Calculated properties

Within ωB97M-V//ωB97X-D3(BJ), gaseous Pd(OH)(Me-amd) (name: (N,N'-dimethylacetamidinato)(hydroxo)palladium) (remark: not checked against measurements) is found to have a vertical ionization energy of 7.99 eV, an ionization energy (adiabatic) of 7.57 eV, an EA_v of 0.54 eV, an EA_ad of 1.45 eV and a vertical detachment energy of the anion of 2.57 eV.
Within r²SCAN-D4//ωB97X-D3(BJ), gaseous Te(NH2)(NHtBu) (name: amido(tert-butylamido)tellurium) (remark: not checked against measurements) is found to have a vertical ionization energy of 7.82 eV, an EA_ad of 0.50 eV and a vertical detachment energy of the anion of 1.51 eV.
gaseous NbF4(NHtBu) (name: (tert-butylamido)tetrafluoroniobium) was studied in ωB97M-V//ωB97X-D3(BJ) (remark: not checked against measurements), where its vertical ionization energy equals 10.11 eV, its EA_v equals 1.15 eV, its EA_ad equals 1.75 eV and its vertical detachment energy of the anion equals 2.29 eV.
gaseous Si(OMe)3(acac) (name: (acetylacetonato)trimethoxysilane) was studied in B2GP-PLYP-D3(BJ)//ωB97X-D3(BJ) (remark: not checked against measurements), where its vertical ionization energy equals 9.15 eV, its ionization energy (adiabatic) equals 8.11 eV, its EA_v equals 0.09 eV, its EA_ad equals 0.70 eV and its vertical detachment energy of the anion equals 1.15 eV.